DFT results

When 1T-TiSe2 [P-3m1] (at 4 GPa, started as octahedral (1T)) is calculated with PET-OMat-S (machine-learned potential) (remark: doubtful: it includes the strain energy of another functional's geometry), the enthalpy difference with respect to the R-3m structure is -55.99 meV atom⁻¹.